## α-cristobalite SiO2(101) with 4.9 single silanols per nm², etch step (*O)Si(CH3)3 + HCl(g) → *OH + SiCl(CH3)3(g) (HCl breaking the last Si-O back bond), 1.63 nm² cell
rev-vdW-DF2//r2SCAN+rVV10 results
remark: not checked against measurements
adsorption energy before reaction (negative if bound): -0.23 eV
reaction energy (from the separated reactants to the separated products): 0.22 eV
reaction energy (from the separated reactants to the adsorbed products, before desorption): -0.26 eV
desorption energy of the gaseous product: 0.48 eV

## Si(100)-(2×1), with one H on each dimer atom, etch step H2O2(g) → H2O (near the surface, with no covalent bond to it) + O (on the site's own Si and its neighbour Si), with the surface's Si-Si parted (the first reaction of H2O2 near the Si-Si back bond of (*O)(*Si)(*SiH)SiH; O inserted in one of its back bonds), 1.18 nm² cell
HSE06-D3(BJ)//r2SCAN+rVV10 results
remark: not checked against measurements
adsorption energy before reaction (negative if bound): -0.30 eV
reaction energy (from the separated reactants to the product): -5.65 eV

## H-covered Si(001)-2×1, reaction Ge2H6(g) + H* → GeH3* + GeH4(g) (exchange with a surface group; the molecule's Ge atom gives one of its own H atoms to the leaving group, and takes the surface's) at a surface Ge atom next to Ge, 2.36 nm² cell
HSE06-D3(BJ)//r2SCAN+rVV10 results
remark: not checked against measurements
adsorption energy before reaction (negative if bound): -0.54 eV
reaction energy (from the separated reactants to the separated products): -0.37 eV
reaction energy (from the separated reactants to the adsorbed products, before desorption): -0.69 eV
desorption energy of the gaseous product: 0.32 eV

## H-terminated Ge(111) (one H per surface Ge atom), etch step (*Ge)3GeH + HF(g) → (*Ge)2GeHF + *GeH (HF breaking the Ge-Ge back bond), in-plane cell area of 1.25 nm²
rev-vdW-DF2//r2SCAN+rVV10 results
remark: not checked against measurements
adsorption energy before reaction (negative if bound): -0.15 eV
reaction energy (from the separated reactants to the product): 0.62 eV